DFT results

Formula  Case  Method  Remark  d(N–H) [angstrom]  d(N–Si) [angstrom]  N–C bond length to the adsorbate [angstrom]
NH2/NH-terminated a-Si3N4 (4.3 NH2 nm⁻², 4.3 NH nm⁻²)  surface N atom (bonded to H and Si, and to C of the adsorbate; 0.3 Å below the adsorbate-free surface's top heavy atom) beside reacted RuCpEt(CO)2 (inserted into a surface Si-N bond), adsorbed at an areal density of 0.86/nm²  r²SCAN+rVV10  one small patch, and a learned potential made the glass; the surface is metastable, as it has a lower form; other products may be lower  1.01  1.77  1.35